Simulation summary

Crystal; System; Theory; Remark; log10 of the fractional coverage of physisorbed or chemisorbed intact molecules in equilibrium with the gas at 250 °C, not counting reactions
amorphous SiO2 slab with a surface OH density of 4.1 nm⁻² after a single ligand exchange between Mo(NMe2)4 and O-H* giving O-Mo(NMe2)3* and Me2NH; H2 adsorbed, at a gas pressure of 10 Pa, in a 1.45 nm² simulation cell; transition-state theory on r2SCAN+rVV10; "not checked against measurements; one patch of a glass that a learned potential made; the adsorbed molecule has a nearly broken bond; the slab has a lower form"; -9.9